Computed values

LuYNi2In (space group Amm2), +3% biaxial strain in the (100) plane by MACE-MPA-0 (machine-learned potential) => energy difference ΔE with respect to the unstrained lattice 12.16 meV/atom, avg. in-plane stress (+ = tension) 3.124 GPa
ZnHgTe2 (space group P3m1, #156), +1.5% biaxial strain in the (0001) plane by Stillinger-Weber (force field) => energy difference ΔE with respect to the unstrained lattice 3.643 meV/atom, avg. in-plane stress (+ = tension) 1.255 GPa
Al11Ni2TaTi2 (space group P4mm, #99), +3% biaxial strain in the (100) plane, other dimensions held by PET-OMat-S (machine-learned potential) => energy difference ΔE with respect to the unstrained lattice 20.74 meV/atom, avg. in-plane stress (+ = tension) 6.810 GPa
InGaN2 (space group P3m1), +3% biaxial strain in the (11-20) plane by PET-OMAD-S (machine-learned potential) => energy difference ΔE with respect to the unstrained lattice 20.97 meV/atom, avg. in-plane stress (+ = tension) 8.222 GPa